First-principles data

## wurtzite zinc telluride, uniaxial ε_[0001] = -3%, ε⊥ = 0
DFT-PBEsol results
nearest-neighbor distance averaged over all atoms: 2.590 Å
minimum distance from Zn to its nearest neighbors: 2.590 Å
longest Zn bond length in the first coordination shell: 2.604 Å

## In6AlAs7 (R3m)
PET-MAD-S 1.6+D3(BJ) (machine-learned potential) results
remark: without LO-TO splitting
maximum zone-center phonon frequency (no LO-TO splitting): 368 1/cm

## W₃VGe₂Si₆ (Cm), (100) in-plane biaxial strain of +2%, no out-of-plane cell relaxation
DFT-PBEsol results
nearest-neighbor distance averaged over all atoms: 2.603 Å
minimum distance from Ge to its nearest neighbors: 2.586 Å
longest Ge bond length in the first coordination shell: 2.741 Å

## ScLiAs₂O₇ (C2)
DFT-r2SCAN results
remark: doubtful
harmonic average of the effective mass of holes over crystal directions: 3.735 m0

## Al₂NiCo (Cmmm)
DFT-PBEsol results
longest Al bond length in the first coordination shell: 2.906 Å

## Ga₂In₂SbAs₃ (R3m)
PET-OMat-S (machine-learned potential) results
stiffness matrix element C44: 23.53 GPa
ν (Hill average): 0.281
Vickers hardness HV from an empirical formula: 3.651 GPa
isotropic aggregate VP: 3.894 km/s
polycrystalline shear wave velocity: 2.149 km/s
ΘD (elastic): 233.8 K

## Li2HCl (R-3m)
DFT-PBEsol results
unit cell dimension a: 3.325 Å
unit-cell parameter c: 15.92 Å
theoretical density: 1.645 g cm⁻³
nearest-neighbor distance averaged over all atoms: 2.289 Å

## Ga₂InAs₂Sb (Imm2), (001) plane strained biaxially by -1%
DFT-PBEsol results
longest Sb bond length in the first coordination shell: 2.757 Å
strain perpendicular to the (001) plane: 0.963 %

## Fe₄Sm₃LaO₁₂ (Pm)
PBE+U results
ΔHf: -2.85 eV/atom

## antiperovskite MgCCo3 (Pm-3m), no spin
DFT-PBEsol results
N(E) within ~0.4 eV of EF: 0.968 states/eV per atom

## MoW₂O₉ (Cmmm), (100) plane strained biaxially by +1.5%
DFT-PBEsol results
E_strain: 9.444 meV per atom
average in-plane stress (σxx + σyy)/2 (tensile > 0): 6.907 GPa

## PdNiGe₂ (Pmn2₁), (001) plane strained biaxially by -4.5%
DFT-r2SCAN results
N(E) within ~0.2 eV of EF: 0.381 states/eV per atom
E_strain: 42.96 meV per atom
average in-plane stress (σxx + σyy)/2 (tensile > 0): -9.829 GPa

## Y3TlZnP4 (P-43m), +0.8% biaxial strain in the (001) plane
DFT-PBE results
lowest optical phonon frequency at Γ (imaginary shown as negative): 49.85 1/cm
average high-frequency dielectric constant: 8.369

## Pb₂SSe (R3̄m), (0001) plane strained biaxially by +4.5%
TPSS results
E_strain: 23.76 meV per atom
average in-plane stress (σxx + σyy)/2 (tensile > 0): 2.916 GPa

## ScInB₂S₆ (R3̄)
DFT-PBEsol results
harmonic average of the effective mass of holes over crystal directions: 0.612 m0

## cubic perovskite rubidium magnesium fluoride
SevenNet-0 (machine-learned potential) results
ν (Hill average): 0.249
isotropic aggregate VP: 5.369 km/s
polycrystalline shear wave velocity: 3.104 km/s
ΘD (elastic): 424.8 K